Computed values

compound, symmetry, case, expt., method, result
system of composition (HF)2(NH2F), -, -, -, counterpoise-corrected MP2/CBS with CCSD(T) correction for pairs and strains, binding per molecule 24.2 kJ/mol
AlWReO8, P2/m, -, -, DFT (r2SCAN), theoretical least direct gap 2.95 eV
Ra2Ir, Fm-3m, (111) surface, -, r2SCAN+rVV10, work function 2.2 eV
GaRuCl5, C2/c, -, -, "the study of doping limits (r2SCAN, against HSE06's band edges)", p-type doping limit above the valence-band top -0.27 eV; n-type doping limit below the conduction-band bottom 1.85 eV; higher doping limit 1.85 eV
orthorhombic B2W7, "Cmmm, No. 65", (010) slab, -, DFT (r2SCAN), adsorption energy of N by r2SCAN -1.51 eV; adsorption energy of O by r2SCAN -0.68 eV; adsorption energy of N less that of O by r2SCAN -0.83 eV
trigonal beryllium aluminate, "P-3m1, No. 164", -, "BeAl2O4 (chrysoberyl, Pnma): formation enthalpy -2300.8 kJ/mol (298 K)", DFT (r2SCAN), formation energy -3.2 eV per atom
SrTh4N5, P4/nmm, -, -, r2SCAN+rVV10, volume 17 Å³ per atom
Os3Sn/Os(0001) under +0.4% strain at 125 °C, -, -, -, RPBE energies in a Boltzmann average over cells with 0 to 3 CO, CO coverage 0.49 ML
orthorhombic Ag2Ba3Pd2, "Immm, No. 71", (001) slab, -, DFT (r2SCAN), work function 2.1 eV
orthorhombic AsGePt, "Pbca, No. 61", -, -, r2SCAN+rVV10, magnetic moment 0.0 μB per atom
hexagonal B4Ir3Lu, "P63/m, No. 176", H(i) center, -, DFT (r2SCAN), binding energy of one added H atom -1.37 eV; volume that one added H atom takes up 3.4 Å³; change of the cell's net moment with one H atom added 0.00 μB
monoclinic NbO6Re, "C2, No. 5", -, -, hybrid DFT (HSE06), theoretical least direct gap 2.72 eV
elpasolite Cl6Cs2NaTb, -, (110) slab, -, DFT (r2SCAN), adsorption energy of CO by the try's functional -0.19 eV
triclinic AlF2H, "P1, No. 1", -, -, DFT (r2SCAN), magnetic moment 0.0 μB per atom
tetragonal B2BaOs2, "I4/mmm, No. 139", -, -, DFT (r2SCAN), energy above competing phases -23 meV/atom; states at Fermi level 0.72 per eV per atom
tetragonal lanthanum nitride, "I4mm, No. 107", -, -, DFT (r2SCAN), magnetic moment 0.0 μB per atom